Cu$_{2}$ZnBr$_{4}$ [No. 111] was studied in HSE06, where its calculated largest spacing between adjacent energy levels near the Fermi level equals 2.768 eV and its calculated HOMO-LUMO gap equals 2.768 eV.